Compound & Symmetry & System & Theory & Volume [Å³/atom] \\
\hline
ZrAuCu4 & F-43m & +1.6% biaxial strain in the (111) plane & DFT (PBEsol) & 14 \\
rhombohedral LaCsS$_2$ & R3m, #160 & - & DFT (PBEsol) & 32 \\